DFT results

Calculations on Ta migration along a Σ3 [1$\bar{1}$0](112) symmetric tilt boundary of bcc-Mo with RPBE (remark: the same calculation in r2SCAN missed its lab check) yield a migration energy of the Ta–vacancy pair on Mo sites along [1$\bar{1}$0] of 1.32 eV and a migration energy of the Ta–vacancy pair on Mo sites along [11$\bar{1}$] of 1.20 eV.